ωB97M-V//r2SCAN+rVV10 predicts that the ligand transfer Cl* + CF3COOH → CF3COO* + HCl, which hands CF3COO to a top Cu atom (originally bonded to 3 Cl) on (110)-oriented CuCl surface (A = 1.60 nm² per surface cell) (remark: not checked against measurements; the ligand ends on another atom; the whole slab distorted, so it may not be the real surface) has a net reaction energy including product desorption, relative to the separated reactants of 0.83 eV.
r2SCAN+rVV10 gives the reaction H* + H* → H2(g) (recombinative desorption) at neighbouring atoms of two dimers in one row (Si-H and Si-H) on otherwise clean Si(001)-2×1 in which one Sb atom replaces the first atom's dimer partner (lateral cell area of 2.36 nm²) (remark: not checked against measurements; a bare dimer is flat rather than buckled in some state) a reaction energy to the separated products of 2.14 eV, an energy change of reaction up to the adsorbed products of 2.18 eV and a desorption energy of the gas-phase product of -0.04 eV.
RPBE//rev-vdW-DF2 predicts that the reaction CHCHCCHO* + O* → CHCHCCO* + OH* on Ir(111) (remark: not checked against measurements) has a Δ_rE for separately adsorbed species of -0.03 eV.
r2SCAN+rVV10//rev-vdW-DF2 predicts that loss of one F atom from adsorbed PF₂ to the surface, forming PF* and F*, on Al-terminated RuAl(100) (remark: not checked against measurements) has a Δ_rE for separately adsorbed species of -1.49 eV.
RPBE//rev-vdW-DF2 predicts that the surface reaction CH₃C(N)NC(CH₂)CH₂O* + O* ⟶ CH₃C(N)NC(CH₂)CHO* + OH* on the Cu(111) slab (remark: not checked against measurements) has a Δ_rE for separately adsorbed species of -0.07 eV.
rev-vdW-DF2//r2SCAN+rVV10 predicts that the reaction Mo(NMe2)4 → Mo(NMe2)3* + NMe2* (Mo(NMe2)4 = tetrakis(dimethylamido)molybdenum) at a full inhibitor layer of bis(dimethylamino)dimethylsilane (bound by SiMe2(NMe2)2 → SiC4H12N* + C2H6N*; 1.3 per nm²) on clean W(110) surface (slab cell with a surface area of 1.48 nm²) (remark: not checked against measurements; a product has no bond to the surface, and might desorb; the inhibitors move aside, over an unknown barrier) has a ΔE, separated reactants → adsorbed products of 0.98 eV.
RPBE//rev-vdW-DF2 predicts that the reaction W(OH)* + H* → W* + H2O* on Si-terminated tetragonal WSi2(112) (remark: this method puts whole depositions too far uphill) has a Δ_rE for separately adsorbed species of 2.17 eV.
rev-vdW-DF2//r2SCAN+rVV10 gives the reaction MoO2Cl2 → MoOCl2* + O* at a full inhibitor layer of acetylacetone (enol) (bound by Hacac → C5H7O2* + ½ H2; 2.7 per nm²) on clean Co(0001) surface (slab cell with a surface area of 1.47 nm²) (remark: not checked against measurements; the inhibitors move aside, over an unknown barrier) a ΔE, separated reactants → adsorbed products of -0.49 eV.
r2SCAN+rVV10//rev-vdW-DF2 predicts that the surface reaction SiClI₃_ads → SiI₃_ads + Cl_ads on NiSi(111), Ni/Si termination (remark: not checked against measurements) has a Δ_rE for separately adsorbed species of -1.90 eV.
r2SCAN+rVV10 gives the reaction MoO2Cl2 → MoO2Cl* + Cl* at a full inhibitor layer of aniline (bound by aniline → C6H6N* + ½ H2; 1.9 per nm²) on clean Ru(0001) surface (slab cell with a surface area of 1.57 nm²) (remark: not checked against measurements) a ΔE, separated reactants → adsorbed products of -4.10 eV.
RPBE//rev-vdW-DF2 predicts that the reaction CH3CCH2* → CH3CCH* + H* on Co/Si-terminated CoSi(100) (remark: not checked against measurements) has a Δ_rE for separately adsorbed species of 0.71 eV.
rev-vdW-DF2 predicts that CH₄* dissociation to CH₃* + H* at the (111) surface of nickel (remark: not checked against measurements) has a Δ_rE for separately adsorbed species of -0.14 eV.
rev-vdW-DF2 gives Al(C₂H₅)Br₂* → AlBr₂* + C₂H₅* on Al-terminated Al₃Ta(110) (remark: this method puts whole depositions too far uphill) a Δ_rE for separately adsorbed species of 0.53 eV.
optB88-vdW//rev-vdW-DF2 predicts that the reaction cyclo[C(CH2CH3)(SiH3)CHCHCHCH]* → (EtCp)* + SiH3* on Si-terminated CoSi2(111) (remark: not checked against measurements) has a Δ_rE for separately adsorbed species of -0.92 eV.
RPBE//rev-vdW-DF2 predicts that CH₃CO* → CH₃C* + O* on Ru/Si-terminated RuSi(110) with the CsCl structure (remark: not checked against measurements) has a Δ_rE for separately adsorbed species of 0.19 eV.
rev-vdW-DF2 predicts that the reaction CH3C(CH3)N* → CH3C(CH2)N* + H* on Mo(321) (remark: not checked against measurements) has a Δ_rE for separately adsorbed species of -0.76 eV.
r2SCAN on r2SCAN+rVV10 geometries gives the reaction Si-O + H2 → Si-H + H-O of one molecule with one Si-O bond in Si₂₂C₂₂O₃₃H₆₆ model of organosilicate glass (SiCOH) with a methyl-to-silicon ratio of 1 (attack on Si bonded to 3 O and 1 C, cleaving one typical 1.63 Å bond to O that bridges 2 Si at 133°) (remark: the same calculation in r2SCAN+rVV10 missed its lab check on reaction energies; the glass is a bond-switching model) a ΔE_r with respect to the isolated gas molecule and the empty glass host (exothermic if < 0) of 1.30 eV.
RPBE//rev-vdW-DF2 gives the surface reaction Al(CH₃)Cl₂_ads → Al(CH₃)Cl_ads + Cl_ads on IrAl(110), Al/Ir termination (remark: this method puts whole depositions too far uphill) a Δ_rE for separately adsorbed species of 0.03 eV.
RPBE//rev-vdW-DF2 gives bond scission in SiBrI₂* yielding SiI₂* + Br* on Si-terminated TiSi(210) (axes chosen so that b < c < a) (remark: not checked against measurements; a bond is so stretched that an adsorbate may be little more than its pieces) a Δ_rE for separately adsorbed species of -0.09 eV.
r2SCAN+rVV10//rev-vdW-DF2 gives the loss of the acac ligand from Al(acac)Cl₂* yielding AlCl₂* + acac* on the Al/Rh termination of RhAl(110) (acac: acetylacetonate) (remark: this method puts whole depositions too far uphill) a Δ_rE for separately adsorbed species of 0.90 eV.
HSE06-D3(BJ)//r2SCAN+rVV10 predicts that the etch step F(g) → F (on its neighbour Si), with the surface's Si-Si parted (the first reaction of F• near the Ge-Si dimer bond of (*Ge)2(*SiF)GeF) on Si₀.₅Ge₀.₅(100) 2×1 with a single F bonded to each dimer atom (A = 1.22 nm² per surface cell) (remark: not checked against measurements; a structure isn't fully relaxed; its electronic state is in doubt; one random arrangement of the alloy) has an energy change from the separated reactants to the product of -3.44 eV.
rev-vdW-DF2 predicts that CH₃CH(CH₃)OH_ads → CH₃CH(CH₃)O_ads + H_ads on silicon-terminated TiSi₂(111) with the C54 structure (remark: not checked against measurements) has a Δ_rE for separately adsorbed species of -0.85 eV.
rev-vdW-DF2//r2SCAN+rVV10 predicts that the reaction [C4H10N]* + HfCl4 → Cl* + [C4H10N]HfCl3 at a full inhibitor layer of butylamine (bound by BuNH2 + OH* → C4H10N* + H2O; 4.2 per nm²), less one molecule per cell, on amorphous HfO₂ film surface with an areal OH density of 6.7/nm² (slab cell with a surface area of 1.19 nm²) (remark: not checked against measurements; one patch of a glass that a learned potential made) has an energy of the separated products relative to the separated reactants of -0.23 eV.
RPBE//rev-vdW-DF2 predicts that the reaction of adsorbed Si₃H₈ with adsorbed F to form adsorbed SiH₃SiH₂SiH₂ and adsorbed HF on the Si-terminated (101̄2) facet of NbSi₂ (remark: not checked against measurements) has a Δ_rE for separately adsorbed species of 0.42 eV.